Calculated properties

At the r2SCAN level, Cl2 F12 K1 Rb1 in R3̄ ((112̄0) plane strained biaxially by +1%) shows a calculated smallest direct gap of 3.558 eV. At the HSE06 level, Cd1 Pb3 Te4 in R3̄m (+2.4% biaxial strain in (0001), no Poisson relaxation) shows a calculated smallest direct gap of 1.207 eV, a hole mass (harmonic mean over directions) of 0.269 m_e, an energy relative to the unstrained cell of 11.08 meV/atom and a mean in-plane stress, positive in tension of 2.148 GPa. According to HSE06, I1 La2 O4 Yb1 in P4/mmm (remark: 4f levels left out) has a calculated smallest direct gap of 3.929 eV. According to HSE06, Al15 La3 O37 Zr5 in Cc (fixed La₃Al₁₅Ti₅O₃₇ cell) (remark: doubtful: the cells may differ in a second way, such as a distortion that only some of them made, so their differences needn't come from the stated change) has a calculated smallest direct gap of 5.422 eV.